phonons alone in r2SCAN, at 300 K run on AcCuSb2 (P4/nmm) finished: electron MFP at room temperature from r²SCAN = 4.2 nm
phonons alone in r2SCAN, at 300 K run on Ba3Al2Ge2 (Immm) finished: electron MFP at room temperature from r²SCAN = 4.9 nm
phonons alone in r2SCAN, at 300 K run on LiIrPtAl (F-43m) finished: electron MFP at room temperature from r²SCAN = 43.6 nm
phonons alone in r2SCAN, at 300 K run on BaIr2Ge2 (I4/mmm) finished: electron MFP at room temperature from r²SCAN = 14.0 nm
phonons alone in r2SCAN, at 300 K run on KRh2P2 (I4/mmm) finished: electron MFP at room temperature from r²SCAN = 12.7 nm
phonons alone in r2SCAN, at 300 K run on TiPd3 (I4/mmm) finished: electron MFP at room temperature from r²SCAN = 21.0 nm
phonons alone in r2SCAN, at 300 K run on Sc2NS (P63/mmc) finished: electron MFP at room temperature from r²SCAN = 5.8 nm
phonons alone in r2SCAN, at 300 K run on MgTaOs2 (Fm-3m) finished: electron MFP at room temperature from r²SCAN = 6.2 nm
phonons alone in r2SCAN, at 300 K run on TiNbB2 (Amm2) finished: electron MFP at room temperature from r²SCAN = 8.8 nm
phonons alone in r2SCAN, at 300 K run on Ni3Sn-type ZrNi3 finished: electron MFP at room temperature from r²SCAN = 41.0 nm
phonons alone in r2SCAN, at 300 K run on Li2CuAlSi2 (P-4m2) finished: electron MFP at room temperature from r²SCAN = 11.5 nm
phonons alone in r2SCAN, at 300 K run on PdH (R3m) finished: electron MFP at room temperature from r²SCAN = 3.3 nm
phonons alone in r2SCAN, at 300 K run on ScBe2C2 (P-3m1) finished: electron MFP at room temperature from r²SCAN = 9.7 nm
phonons alone in r2SCAN, at 300 K run on LiPt3Sn2 (P-3m1) finished: electron MFP at room temperature from r²SCAN = 12.9 nm
phonons alone in r2SCAN, at 300 K run on Nb2CAs MAX phase finished: electron MFP at room temperature from r²SCAN = 7.3 nm
phonons alone in r2SCAN, at 300 K run on K3Pd4Au11 (P6/mmm) finished: electron MFP at room temperature from r²SCAN = 16.1 nm